GGA-PBE run on Ta2W2Mo (space group I4mm), +3% biaxial strain in the (001) plane, other dimensions held finished: average nearest-neighbor distance = 2.825 angstrom, shortest Ta–neighbor distance in the first coordination shell = 2.844 angstrom, largest Ta–ligand distance in the first coordination shell = 3.319 angstrom
GW (G0W0 from PBE) run on FeSi-type OsSi (space group P213) finished: computed smallest valence-to-conduction band gap at the same k-point = 0.884 eV [measured: band gap 0.34 eV (cubic FeSi type, 300 K)]